[PET-OMAD-S (machine-learned potential)] ScCuAgAl3 (space group P63/mmc) (remark: doubtful: the cell and its end members may not have kept one structure): energy of mixing from ScCu2Al3 and ScAg2Al3 in the P6/mmm structure = 19.91 meV/atom